Computed values

Compound; Symmetry; System; Functional; Remark; Result
monoclinic (P21/c) ZrO2 with Ti on 6.25% of the cation sites; -; clamped to the polar phase's (111) plane at +3% biaxial strain, in its own lowest orientation, one quasi-random Zr30Ti2O64 cell; r²SCAN+rVV10; -; "⟨Z*⟩ of Ti 5.21 e; ⟨Z*⟩ of Zr 5.34 e; ⟨Z*⟩ of O -2.67 e"
Ru; P63/mmc; free-standing 1.35 nm thick (11-20) film, 10 atomic layers; RPBE on rescaled r²SCAN geometries; this method missed its lab check on elements' work functions; electron work function 4.24 eV
bare AlN(10-10); -; "band of the umbrella of CH3 bonded to Si (mixed with the umbrella of CH3 bonded to Al and Si; 2 modes per cell) at the reacting site after the step SiMe3(NMe2) → SiMe3* + NMe2*, 0.9 nm² cell"; rev-vdW-DF2; "not checked against measurements; the product may have lower forms"; infrared intensity per cell for polarization perpendicular to the surface 3.0 km/mol
nitrided 4H-SiC(11-20)/SiO2 stack; -; "C atom (bonded to 3 Si at 1.78 to 1.79 Å; 0.0 Å from the defect's centre; 0.7 Å into the 4H-SiC from the interface) at a C dangling bond (backed by three Si) (charge -1; 0.7 Å into the 4H-SiC from the interface) in a stack"; r²SCAN ΔSCF on HSE06 geometries; "atoms' shifts narrowly missed their lab check; one small model of the interface"; C 1s core-level shift (CLS) referenced to the same atom in the defect-free cell -2.49 eV
SrTiO3/SrHfO3 superlattice (perovskite structure, (110) orientation); -; alternating 1 and 1 cation planes, zero stress; PBEsol; not checked against measurements; total energy minus the combined energy of 0.5 SrTiO3 and 0.5 SrHfO3, each in the perovskite structure 83.3 meV per formula unit
bare TiN(100); -; "reaction C2H5O* + H2 → EtOH + H* at a full inhibitor layer of ethanol (bound by EtOH → C2H5O* + ½ H2; 6.7 per nm²), 1.78 nm² cell, gas at 10 Pa"; transition-state theory on r²SCAN+rVV10; "this method missed its lab check on layers' densities and losses; with estimated vibrations"; "log₁₀ of the net reaction rate per surface site (s⁻¹) at 150 °C, side reactions ignored -17.6; log₁₀ of the net reaction rate per surface site (s⁻¹) at 250 °C, side reactions ignored -12.8; log₁₀ of the net reaction rate per surface site (s⁻¹) at 350 °C, side reactions ignored -9.6; log₁₀ of the net reaction rate per surface site (s⁻¹) at 450 °C, side reactions ignored -7.3"
germanium-doped Hf0.5Zr0.5O2 in the polar Pca2_1 phase, Ge on 6.25% of cation sites; -; ε = +2% (biaxial), (111) film, Hf15Zr15Ge2O64 SQS supercell, uniform P reversal along the tetragonal-mediated path; r2SCAN; "not checked against measurements; the tetragonal structure is distorted"; "energy barrier to polarisation reversal, ΔEb 22.8 meV per formula unit; end-point energy difference of the switching path (final minus initial) at fixed dopant arrangement 15.8 meV per formula unit; switched charge density along c divided by two (Ps) 33.4 μC/cm²"
bare α-quartz SiO2(0001), closed by siloxane bridges; -; reaction HfCl4 → HfCl3* + Cl* (dissociative adsorption), 1.44 nm² surface cell; transition-state theory on HSE06-D3(BJ)//r²SCAN+rVV10; "r2SCAN+rVV10 missed its lab check on barriers; a lower path may exist; may be largely strain; the saddle may be that of another motion"; "log₁₀ of the rate of crossing the barrier from the gas, per free site, in s⁻¹, at p = 1 Torr and T = 100 °C -46.6; log₁₀ of the rate of crossing the barrier from the gas, per free site, in s⁻¹, at p = 1 Torr and T = 200 °C -36.6; log₁₀ of the rate of crossing the barrier from the gas, per free site, in s⁻¹, at p = 1 Torr and T = 300 °C -30.1; log₁₀ of the rate of crossing the barrier from the gas, per free site, in s⁻¹, at p = 1 Torr and T = 400 °C -25.5; log10 of the rate constant in s⁻¹ from the adsorbed state at 100 °C -41.8; log10 of the rate constant in s⁻¹ from the adsorbed state at 200 °C -30.5"